First-principles data

| crystal | method | remark | result |
|---|---|---|---|
| B2 NdZn(111)/trigonal BaMg2P2(0001) junction | r2SCAN+rVV10 | this method failed a lab check: work of separation | interface separation energy 1.32 J/m^2 |
| cubic Laves phase LuIr2(111)/hexagonal CaIn2P2(0001) junction | r2SCAN+rVV10 | this method failed a lab check: work of separation | interface separation energy 2.81 J/m^2 |
| trigonal strontium metaantimonate (11-20)/orthorhombic iron diselenide (010) junction | r2SCAN+rVV10 | - | interface separation energy 0.919 J/m^2; minimum interfacial distance 1.93 Å; potential step due to the interface dipole -0.163 eV |
| cubic barium selenide (100)/hafnium oxide (001) [Pbca] junction | r2SCAN+rVV10 | - | interface separation energy 0.948 J/m^2; minimum interfacial distance 2.58 Å; potential step due to the interface dipole -2.09 eV |
| orthorhombic platinum silicide (101)/monoclinic gallium(III) selenide (010) junction | r2SCAN+rVV10 | this method failed a lab check: work of separation | interface separation energy 1.24 J/m^2 |
| rhombohedral RbLaS2(10-14)/tetragonal Si3Ge(112) [diamond structure (110)] junction | r2SCAN+rVV10 | - | interface separation energy 0.740 J/m^2; minimum interfacial distance 2.19 Å; potential step due to the interface dipole -2.05 eV |
| orthorhombic yttrium monosilicide (010)/fcc copper(100) junction, lattice match 3 | r2SCAN+rVV10 | - | interface separation energy 2.20 J/m^2; minimum interfacial distance 2.56 Å; work function of YSi minus that of Cu -2.13 eV |
| K2NiF4-type Ba2ZrS4(001)/orthorhombic dicalcium silicate (100) junction | r2SCAN+rVV10 | - | interface separation energy 0.907 J/m^2; minimum interfacial distance 2.56 Å; potential step due to the interface dipole 1.02 eV |
| trigonal silicon nitride (10-10)/cubic Cu3VS4(110) junction | r2SCAN+rVV10 | - | interface separation energy 1.74 J/m^2; minimum interfacial distance 1.87 Å; potential step due to the interface dipole 0.901 eV |
| orthorhombic Y3GaO6(110)/cubic antiperovskite Sr3BiN(110) junction | r2SCAN+rVV10 | - | interface separation energy 1.31 J/m^2; minimum interfacial distance 2.56 Å; potential step due to the interface dipole -0.515 eV |
| tetragonal Ga2AsP(100) [zincblende (110)]/orthorhombic perovskite barium titanate (010) junction | r2SCAN+rVV10 | - | interface separation energy 1.25 J/m^2; minimum interfacial distance 1.97 Å; potential step due to the interface dipole 1.91 eV |
| C2/c ZnSiO3(110) on P21/m V2O5(001) | r2SCAN+rVV10 | - | interface separation energy 0.286 J/m^2; minimum interfacial distance 2.10 Å; potential step due to the interface dipole 0.388 eV |
| TiN(001) on YF3(111) (β-YF3 structure) | r2SCAN+rVV10 | this method failed a lab check: a work of adhesion's change between two substrates | work of interfacial separation per unit area 0.920 J/m^2; Wad (capped at 2γ_metal) 0.917 J/m^2; θc 119 ° |
| I4/mcm Co2B(101) on Fm-3m Au(111) | r2SCAN+rVV10 | - | interface separation energy 2.94 J/m^2; minimum interfacial distance 2.21 Å; work function of Co2B minus that of Au -0.745 eV |
| B2 TmTl(111)/stannite-type Cu2CdGeTe4(001) junction | r2SCAN+rVV10 | this method failed a lab check: work of separation | interface separation energy 2.14 J/m^2 |
| orthorhombic InSbS3(001)/orthorhombic AgCu2PS4(010) junction | r2SCAN+rVV10 | - | interface separation energy 0.237 J/m^2; minimum interfacial distance 3.32 Å; potential step due to the interface dipole 0.0796 eV |